Computed values

HISS gives Ba on the Sr site in RhSrAs [P63/mmc] (sublattice concentration 1/8) (remark: doubtful: the cells may differ in a second way, such as a distortion that only some of them made, so their differences needn't come from the stated change) a D(E) averaged from about 0.4 eV below to about 0.4 eV above EF of 0.479 states/eV per atom. MEAM (force field) gives Y3Mg2 [P4/mmm] (remark: without LO-TO splitting) a top zone-centre optical mode of 195 1/cm.